DFT results

Within r2SCAN on HSE06 geometries, the Sn_Si–Cu_i pair in diamond cubic Si (space group Fd-3m) (charge 0, spin 1/2, about C2v symmetry, nucleus: Si with 4 Si at 2.36 to 2.39 Å and 1 Cu at 2.44 Å, 2.44 Å from the atom with the most spin, mean of 2 alike) (remark: probably depends on the cell's size; the isotropic part lacks core polarization) is found to have an isotropic ²⁹Si hyperfine parameter A_iso of -23.7 MHz and an axial component b of the ²⁹Si hyperfine tensor (A∥ = a + 2b) of 0.47 MHz.
Interstitial vanadium in zinc-blende GeSi (an ordered alloy, charge +1, spin 2, about Td symmetry, nucleus: Si with 4 Ge at 2.40 Å, 4.62 Å from the atom with the most spin, mean of 12 alike) was studied in PBEsol on HSE06 geometries (remark: the ground state is unsure; not a gapped ground state in this method; the isotropic part lacks core polarization), where its isotropic ²⁹Si hyperfine parameter A_iso equals -3.19 MHz and its axial component b of the ²⁹Si hyperfine tensor (A∥ = a + 2b) equals -0.07 MHz.
Within PBEsol on HSE06 geometries, a defect pair of a chlorine-for-carbon substitution and a vanadium-for-silicon substitution in 4H-CSi (4H polytype, charge +1, spin 3/2, on the quasi-cubic site of C and the quasi-cubic site of Si, about Cs symmetry, nucleus: Si with 4 C at 1.85 to 1.93 Å, 2.7 Å from the atom with the most spin, mean of 2 alike) (remark: the isotropic part lacks core polarization) is found to have an isotropic ²⁹Si hyperfine parameter A_iso of -14.2 MHz and an axial component b of the ²⁹Si hyperfine tensor (A∥ = a + 2b) of -0.56 MHz.
The N_O defect in zircon-type O4SiZr (charge +2, spin 1/2, about C1 symmetry, nucleus: Si with 4 O at 1.60 to 1.78 Å, 2.58 Å from the atom with the most spin) was studied in DD-PBE0 on HSE06 geometries (remark: a lower, rearranged state exists; the isotropic part lacks core polarization), where its isotropic ²⁹Si hyperfine parameter A_iso equals -24.4 MHz and its axial component b of the ²⁹Si hyperfine tensor (A∥ = a + 2b) equals -3.56 MHz.
Within HSE06, the C_Si–Ti_Si pair in β-N4Si3 (charge +1, spin 1/2, about C1 symmetry, nucleus: Si with 4 N at 1.72 to 1.73 Å, 1.72 Å from the atom with the most spin, the lower in isotropic coupling's size of 2 such) (remark: the isotropic part lacks core polarization) is found to have an isotropic ²⁹Si hyperfine parameter A_iso of 30.5 MHz and an axial component b of the ²⁹Si hyperfine tensor (A∥ = a + 2b) of 0.69 MHz.
Within DD-PBE0 on HSE06 geometries, the C_O–Si_Zr pair in monoclinic O2Zr (space group P2_1/c) (charge -1, spin 1/2, on the O site with 4 Zr at a mean 2.21 Å, about C1 symmetry, nucleus: Si with 3 O at 1.66 to 1.73 Å and 1 C at 1.86 Å, part of the defect, 1.86 Å from the atom with the most spin) (remark: this charge is never the stable one; the isotropic part lacks core polarization) is found to have an isotropic ²⁹Si hyperfine parameter A_iso of 43.7 MHz and an axial component b of the ²⁹Si hyperfine tensor (A∥ = a + 2b) of -1.40 MHz.
The Ni_Si defect in sinoite (N2OSi2) (charge -2, spin 1, about C1 symmetry, nucleus: Si with 1 O at 1.65 Å and 3 N at 1.65 to 1.76 Å, 2.99 Å from the atom with the most spin) was studied in HSE06 (remark: the isotropic part lacks core polarization), where its isotropic ²⁹Si hyperfine parameter A_iso equals 2.70 MHz and its axial component b of the ²⁹Si hyperfine tensor (A∥ = a + 2b) equals -0.43 MHz.
Within HSE06, the Ga_Si–S_O pair in alpha-quartz O2Si (charge +2, spin 1/2, about C1 symmetry, nucleus: Si with 3 O at 1.58 to 1.60 Å and 1 S at 2.35 Å, 2.35 Å from the atom with the most spin) (remark: the isotropic part lacks core polarization) is found to have an isotropic ²⁹Si hyperfine parameter A_iso of 19.9 MHz and an axial component b of the ²⁹Si hyperfine tensor (A∥ = a + 2b) of 0.81 MHz.
Within HSE06, the F_O–La_Hf pair in HfO4Si (space group I4_1/amd) (charge -1, spin 1/2, about Cs symmetry, nucleus: Si with 3 O at 1.64 to 1.65 Å and 1 F at 1.85 Å, with the most spin) (remark: this charge is never the stable one; the isotropic part lacks core polarization) is found to have an isotropic ²⁹Si hyperfine parameter A_iso of -621 MHz and an axial component b of the ²⁹Si hyperfine tensor (A∥ = a + 2b) of -39.1 MHz.
Within r2SCAN on HSE06 geometries, the Si_Y–Si_Y pair in bixbyite O3Y2 (charge +1, spin 1/2, on the Y site with 6 O at a mean 2.28 Å and the Y site with 6 O at a mean 2.28 Å, about C1 symmetry, nucleus: Si with 4 O at 1.65 to 1.70 Å, part of the defect, 3.63 Å from the atom with the most spin) (remark: this charge is never the stable one; the isotropic part lacks core polarization) is found to have an isotropic ²⁹Si hyperfine parameter A_iso of -2.46 MHz and an axial component b of the ²⁹Si hyperfine tensor (A∥ = a + 2b) of -0.17 MHz.